| Crystal | Case | Functional | Remark | Result |
|---|---|---|---|---|
| amorphous InGaZnO4 (cooled at 270 K/ps) | In atom (bonded to 5 O; to 6 O without the defect; 3.68 Å from the defect) at interstitial H (charge +1; as a hydroxyl; nearest metals Ga at 2.5 Å, In at 2.7 Å, Zn at 3.0 Å, In at 3.2 Å and Ga at 3.6 Å) | LAK on r2SCAN geometries | such values missed their lab check, which had only other elements; a learned potential made the glass; the sign means little, as η is near 1 | indium-115 quadrupolar coupling C_Q 190 MHz |
| methyl-terminated amorphous SiO2 with residual OH (2.8 Si-CH3 and 1.4 OH per nm²), a model of SiOCH | reaction O-H* + HfCp(OMe)3 → O-Hf(OMe)3* + CpH (HfCp(OMe)3 = (cyclopentadienyl)trimethoxohafnium), 1.45 nm² cell, gas at 10 Pa | transition-state theory on HSE06-D3(BJ)//r2SCAN+rVV10 | r2SCAN+rVV10 missed its lab check on sticking probabilities; one patch of a glass that a learned potential made; the slab may have a lower form; with estimated vibrations | log10(net TOF / s⁻¹) at 150 °C, without competing reactions -3.7; log10(net TOF / s⁻¹) at 250 °C, without competing reactions -3.9; log10(net TOF / s⁻¹) at 350 °C, without competing reactions -4.0; log10(net TOF / s⁻¹) at 450 °C, without competing reactions -4.1 |